Simulation summary

| crystal | system | method | remark | shortest O(adsorbate)-Y(surface) bond length [Å] | min d(O–O) (adsorbate–substrate) [Å] |
|---|---|---|---|---|---|
| atomic O adsorbed on fluorinated bixbyite Y2O3(111), with 9.3 F per nm² | 0.52/nm² coverage | r2SCAN+rVV10 | one of several forms of this termination | 2.32 | 1.47 |